Computed values

With B2GP-PLYP-D3(BJ)//ωB97X-D3(BJ), we obtain for the gas-phase dissociative ionization e⁻ + SnH2(NMe3) → SnH2⁺ (as loosely held pieces) + NMe3 + 2 e⁻ (remark: not checked against measurements) a thermochemical threshold at 0 K of 8.73 eV.
Calculations on a Mg atom (bonded to 6 C, and to 3 Rh of the surface) of intact adsorbed MgCp2 on clean Rh(111) (θ = 1.01 nm⁻²) with r²SCAN+rVV10 (remark: partly dissociated, with a bond stretched by over 18%; at best metastable, as a reacted form is lower) yield a distance from Mg to its nearest bonded C neighbour of 2.38 Å, a maximum Mg–C bond length of 2.48 Å, a closest Mg–Rh contact distance to the surface of 2.61 Å, a longest adsorbate–surface Mg–Rh bond of 2.73 Å and a height above the topmost non-hydrogen atom of the adsorbate-free surface of 2.2 Å.
Calculations on a single Mo adatom on Ru(0001) with a quarter monolayer of Cl with DFT-PBEsol (remark: the same calculation in r2SCAN+rVV10 missed its lab check on metal adatoms; the added element's arrangement is assumed) yield an adatom adsorption energy E_ads (gas-phase atom as zero, negative if bound) of -6.484 eV.
With ωB97M-V//ωB97X-D3(BJ), we obtain for the gas-phase fragmentation [CHBr3]⁺ (rearranged structure) → [CHBr2]⁺ + Br (remark: not checked against measurements) a reaction energy for dissociation at 0 K of 0.43 eV.
Calculations on w-AlN with 12.5% Si and 4.17% compensating vacancies on the cation sublattice (zero stress, one Al40Si6N48 SQS supercell, coherent switching path through the planar layered-hexagonal structure) with HSE06 on r²SCAN+rVV10 geometries yield a computed VBM–CBM gap (at the transition state) of 4.45 eV.
Calculations on OOH on Ir(111) with rev-vdW-DF2 (remark: some starts fell apart, so it may be short-lived) yield a net QTAIM charge on the adsorbate of -0.40 e, a Δφ on adsorption at 1.03 nm² per adsorbate of -0.49 eV and a maximum harmonic vibrational wavenumber of the adsorbate of 3547 cm-1.
With PBE0-D3(BJ)//ωB97X-D3(BJ), we obtain for neutral loss of NH2 on electron ionization of gaseous SiH2(NH2) (products: SiH2⁺ + NH2 + 2 e⁻) (remark: not checked against measurements) a thermochemical threshold at 0 K of 12.50 eV.
With PBE0-D3(BJ)//ωB97X-D3(BJ), we obtain for the gas-phase dissociative electron attachment e⁻ + CaMe2 → CaMe + CH3⁻ (remark: not checked against measurements) a thermochemical threshold at 0 K of 2.07 eV.
Calculations on an O atom (bonded to 4 In; 3.17 Å from the defect) at interstitial H (charge +1; as a hydroxyl; nearest metals In at 2.6 Å, In at 2.8 Å, In at 2.9 Å, In at 3.2 Å and In at 3.3 Å) in amorphous In2O3 with HSE06 on r²SCAN geometries (remark: such values missed their lab check; a learned potential made the glass) yield a C_Q (e²qQ/h) of ¹⁷O of 2.67 MHz.
With r²SCAN-D4//ωB97X-D3(BJ), we obtain for the electron-attachment-induced cleavage of vapor-phase OsCl3 into neutral OsCl2 and the atomic chlorine anion (remark: not checked against measurements) a thermochemical threshold at 0 K of 0.10 eV.
Calculations on the reaction [C6H5N]H* + HfCl4 → [C6H5N]HfCl3* + HCl at a full inhibitor layer of aniline (bound by aniline → C6H6N* + H*; 1.4 per nm²) on dried amorphous SiO2 surface exposing strained Si sites (free OH density 1.4 nm⁻²) (cell footprint 1.45 nm², gas pressure set to 10 Pa) with transition-state theory on rev-vdW-DF2//r²SCAN+rVV10 (remark: not checked against measurements; from a constrained structure, not a true saddle; one patch of a glass that a learned potential made; the slab has a lower form; with estimated vibrations) yield a log k (base 10, k in s⁻¹) for the surface reaction from the adsorbed state at 250 °C of -0.3.
Calculations on C on Si's site next to interstitial F in diamond cubic Si [Fd-3m] (charge +1, C1 but nearly Cs symmetry, local vibrational mode: the highest of 4, mainly a stretch of Si-C) with PBEsol at r²SCAN's lattice yield a harmonic vibrational frequency (64-site supercell, single k-point) of 641 cm-1.